When InGa5P6 [Pmm2, #25] is calculated with PET-OMat-S (machine-learned potential), the volume is 21.7 Å³/atom.
We ran EAM (force field) on Ag5Pd3Al [Imm2] (+1.2% biaxial strain in the (010) plane) and found that its volume is 16.3 Å³/atom.
We ran MACE-MPA-0 (machine-learned potential) on ReFeGe [P6_3/mmc, #194] and found that its volume is 13.4 Å³/atom.
We ran HSE06+D3 on Bi5SbS4Te5 [P3m1, #156] and found that its volume is 30.5 Å³/atom.